DFT results

Calculations on SrHg$_3$Ti$_4$O$_{12}$ (C2/m) with r2SCAN with the gap of HSE06, with independent particles yield a film extinction coefficient at 532 nm of 0.00 and an optical constant n of the film at a wavelength of 532 nm of 2.48. With DFT-r2SCAN, we obtain for Be$_6$SiO$_8$ (I$\bar{4}$2m) a ρ of 3.08 g/cm³, a decomposition energy (negative if stable) of 68 meV atom⁻¹ and an atomisation energy per atom of 6.27 eV atom⁻¹. With DFT-r2SCAN, we obtain for brownmillerite Sr2In2O5 (Ima2) a K$_0$ of 110 GPa. With DFT-r2SCAN, we obtain for stannite Cu2CdSiTe4 (I-42m) a ρ of 5.77 g/cm³, a decomposition energy (negative if stable) of 10 meV atom⁻¹ and an atomisation energy per atom of 3.06 eV atom⁻¹. Measurements on Cu2CdSiTe4 (I-42m) find a density of 5.8811 g/cm³ (tetragonal, calculated from X-ray cell). With DD-r2SCANH with spin-orbit coupling, we obtain for Bi$_2$Ti$_2$O$_7$ (Ima2) a bandgap difference (lowest direct − fundamental, DD-r2SCANH) of 0.27 eV. With DFT-r2SCAN, we obtain for the (110) surface plane of ScHfZrN$_3$ (I4mm) a surface energy γ of 1.60 J/m2. With DFT-r2SCAN, we obtain for Mn$_3$Bi$_2$Sb (P6$_3$/mmc) a K$_0$ of 49 GPa. Calculations on CuCl2 (Pnnm) with DFT-HSE06 yield a calculated smallest direct gap of 2.95 eV.